DFT results

| formula | space group | theory | result |
|---|---|---|---|
| VI2·2H2O | P-1 | r²SCAN+U+rVV10 | mean Bader basin volume (V) 12.3 Å³; mean Bader basin volume (O) 17.5 Å³; mean Bader basin volume (H) 2.6 Å³; mean Bader basin volume (I) 47.1 Å³ |
| Ni<sub>2</sub>Cu<sub>2</sub>Zn | C2/m | r²SCAN | states at the Fermi level per eV per atom of its element (Ni 3d) 0.94; states at the Fermi level per eV per atom of its element (Cu 3d) 0.13; states at the Fermi level per eV per atom of its element (Zn 3d) 0.011 |